Calculated properties

crystal, symmetry, functional, remark, computed direct band gap [eV]
copper(III) oxide, Fdd2, DFT (LDA), doubtful: the gap is so narrow that the bands may be crossed or inverted, 0.155
AlIn4N5, I-4m2, DFT-HSE06, -, 1.065